First-principles data

PBE0-D3(BJ)//ωB97X-D3(BJ) predicts that the reaction SnBrI$_{3}$(g) + e⁻ → SnI$_{3}$(g) + Br⁻(g) (remark: not checked against measurements) has a reaction threshold energy from thermochemistry at 0 K of -0.43 eV.
B2GP-PLYP-D3(BJ)//ωB97X-D3(BJ) predicts that the gas-phase dissociation AsH2(tBu) → AsH2 + tBu (remark: not checked against measurements) has a bond dissociation energy at 0 K of 2.38 eV.